Calculated properties

With DFT-r2SCAN, we obtain for an O atom (bonded to 1 Ga and 3 Zn; 3.12 Å from the defect) at an O vacancy holding one H (charge -1; as H on metal; the missing O was bonded to 2 Ga and 1 Zn; nearest metals Ga at 1.4 Å, Ga at 1.6 Å, Zn at 1.7 Å, Zn at 3.2 Å and Zn at 3.3 Å) in gallium zinc oxide (amorphous, 1 Ga per 5 Zn) (remark: such values missed their lab check; a learned potential made the glass; it may ionize in a larger cell; metals trap two of the electrons, and in HSE06 such forms are almost never as stable as charge +1) a quadrupole coupling C_Q of ¹⁷O of 1.51 MHz and a field-gradient asymmetry η of 0.35.
Calculations on an O atom (bonded to 2 In and 1 Ga; to 2 In and 2 Ga without the defect; 3.47 Å from the defect) at interstitial H (charge +1; as a hydroxyl; nearest metals Ga at 2.4 Å, Ga at 2.5 Å, In at 2.6 Å, Ga at 2.9 Å and In at 3.3 Å) in amorphous In-Ga oxide (In:Ga = 1:2) with HSE06 on r2SCAN geometries (remark: such values missed their lab check; a learned potential made the glass; includes a lasting rearrangement of the glass) yield a quadrupole coupling C_Q of ¹⁷O of 5.19 MHz.
With HSE06 on r2SCAN geometries, we obtain for an O atom (bonded to 4 In at 2.12 to 2.52 Å) in amorphous In-Ga oxide (In:Ga = 3:1) (defect-free, quenched sample 8) (remark: such values missed their lab check; a learned potential made the glass) a quadrupole coupling C_Q of ¹⁷O of 2.25 MHz.
With HSE06 on r2SCAN geometries, we obtain for an O atom (bonded to 2 In and 1 Ga; 3.12 Å from the defect) at interstitial H (charge -1; as a hydroxyl; nearest metals Ga at 2.5 Å, In at 2.5 Å, In at 2.7 Å, In at 2.7 Å and In at 2.8 Å) in indium gallium oxide (amorphous, 1 In per 1 Ga) (remark: such values missed their lab check; a learned potential made the glass; it may ionize in a larger cell; metals trap two of the electrons, and in HSE06 such forms are almost never as stable as charge +1; includes a lasting rearrangement of the glass) a quadrupole coupling C_Q of ¹⁷O of 5.46 MHz.
With DFT-r2SCAN, we obtain for an O atom (bonded to 2 In and 1 Ga at 1.85 to 2.08 Å) in amorphous In-Ga oxide (In:Ga = 2:1) (defect-free, quenched sample 3) (remark: such values missed their lab check; a learned potential made the glass) a quadrupole coupling C_Q of ¹⁷O of 5.30 MHz and a field-gradient asymmetry η of 0.26.
With HSE06 on r2SCAN geometries, we obtain for an O atom (bonded to 2 In and 2 Ga; 3.91 Å from the defect) at an O vacancy with one H 2.1 Å away (charge -1; as H on metal; the missing O was bonded to 1 In, 1 Ga and 1 Zn; the metals nearest to the vacant site are Zn at 1.5 Å, Ga at 1.6 Å, In at 2.4 Å, Ga at 3.1 Å and Zn at 3.3 Å) in amorphous indium gallium zinc oxide with an atomic ratio of In:Ga:Zn = 1:3:2 (remark: such values missed their lab check; a learned potential made the glass; the structure isn't a minimum in HSE06; metals trap two of the electrons, and in HSE06 such forms are almost never as stable as charge +1) a quadrupole coupling C_Q of ¹⁷O of 3.79 MHz.
With LAK on r2SCAN geometries, we obtain for an O atom (bonded to 2 In and 2 Zn; 3.69 Å from the defect) at an O vacancy holding two H (charge 0; as one H on metal and a hydroxyl; the missing O was bonded to 2 In and 1 Ga; nearest metals Ga at 1.9 Å, In at 2.3 Å, In at 2.5 Å, Zn at 3.2 Å and Zn at 3.8 Å) in amorphous indium gallium zinc oxide with an atomic ratio of In:Ga:Zn = 5:1:6 (remark: such values missed their lab check; a learned potential made the glass; it may ionize in a larger cell) a quadrupole coupling C_Q of ¹⁷O of -2.45 MHz.
Calculations on an O atom (neighbours Zn at 1.91 Å (which has 3 O), In at 2.11 Å (6 O), Zn at 2.13 Å (4 O), Zn at 2.18 Å (4 O); 2.73 Å from the defect) at an O vacancy (charge +2; the missing O was bonded to 4 Zn; nearest metals Zn at 1.5 Å, Zn at 1.9 Å, Zn at 2.8 Å, Zn at 2.9 Å and Zn at 3.0 Å) in indium zinc oxide (amorphous, 1 In per 3 Zn) with HSE06 on r2SCAN geometries (remark: such values missed their lab check; a learned potential made the glass; includes a lasting rearrangement of the glass) yield a quadrupole coupling C_Q of ¹⁷O of -1.77 MHz and a field-gradient asymmetry η of 0.70.